| formula | symmetry | system | method | remark | result |
|---|---|---|---|---|---|
| Co2Si5 | #123 | - | DFT-PBE | - | density 4.584 g/cm3; average nearest-neighbor distance ⟨d_NN⟩ 2.358 Å; lattice constant a 2.693 Å; c lattice constant 25.80 Å; mean distance between the Co site and its first-shell neighbors 2.440 Å |
| NiPd2RuGe2 | #115 | - | WC | - | D(E) averaged from about 0.2 eV below to about 0.2 eV above E_F 0.786 states/eV per atom |
| AgLi4F5 | #12 | -0.75% (001) biaxial strain | DFT-PBE | - | calculated bandgap energy 2.77 eV |
| ZrPbO2Se | #123 | pressure: 5 GPa | DFT-PBE | - | calculated lowest direct bandgap 0.950 eV |
| SnCdAu10 | #5 | +0.75% (001) biaxial strain | DFT-PBE | - | calculated bandgap energy 0.00 eV |
| NiPdAs | #189 | +3.6% [11-20] uniaxial strain, lateral dimensions fixed | DFT-PBE | - | D(E) averaged from about 0.2 eV below to about 0.2 eV above E_F 0.696 states/eV per atom; energy relative to the unstrained structure 9.780 meV per atom; applied uniaxial stress (σ > 0 for tension) 6.009 GPa |
| SnMg2SiN4 | #82 | -3% (001) biaxial strain | HSE06@PBE | - | calculated bandgap energy 3.55 eV |
| Sn4SeS3 | #221 | - | DFT-PBEsol | without LO-TO splitting | highest optical phonon frequency at Γ 107 1/cm |